Calculated properties

Calculations on a copper interstitial in α-Ga2O3 in R-3c, No. 167 (+1 charge state, 1 × 10²⁰ defects per cm³, excluding scattering by free carriers, isotropic average) with r²SCAN + T-matrix and Boltzmann transport (remark: this method missed its lab check on dopants that give free carriers; the defect's scattering is probably a little low; rough, as an atom is too loosely held to be harmonic) yield a κ_L reduction at room temperature of 18 % and a defect contribution to the thermal resistivity at room temperature of 13 m K/kW.
Calculations on Fe on B's site in BN in F-43m (charge -2, 3 unpaired electrons, no free-carrier scattering, 1e20 defects/cm³) with HSE06 (partly with r²SCAN force constants) + T-matrix and Boltzmann transport (remark: the same calculation in r2SCAN missed its lab check on dopants that give free carriers; the defect's scattering is probably a little low; leaves out scattering by the defect's spin or reorientation; from a small supercell, whose images affect the defect strongly) yield a κ_L reduction at room temperature of 62 % and a defect contribution to the thermal resistivity at room temperature of 1.8 m K/kW.
Calculations on tantalum incorporated on the aluminum sublattice in zinc-blende AlP in F-43m, No. 216 (q = +2, defect density 1×10²⁰ cm⁻³, without phonon-carrier scattering) with PBEsol (partly with r²SCAN force constants) + T-matrix and Boltzmann transport (remark: the same calculation in r2SCAN missed its lab check on dopants that give free carriers; the defect's scattering is probably a little low; from a small supercell, whose images affect the defect strongly) yield a κ_L reduction at room temperature of 67 % and a defect contribution to the thermal resistivity at room temperature of 25 m K/kW.
Calculations on a gold interstitial in AlN (+1 charge state, 1 × 10²⁰ defects per cm³, excluding scattering by free carriers, isotropic average) with HSE06 (partly with r²SCAN force constants) + T-matrix and Boltzmann transport (remark: the same calculation in r2SCAN missed its lab check on dopants that give free carriers; the defect's scattering is probably a little low; rough, as an atom is too loosely held to be harmonic) yield a κ_L reduction at room temperature of 75 % and a defect contribution to the thermal resistivity at room temperature of 8.7 m K/kW.